{"formula": "K3Sr2WO6 (potassium strontium tungsten oxide)", "sg": "P-1", "xc": "r2SCAN+U", "formation enthalpy [eV per atom]": -2.35}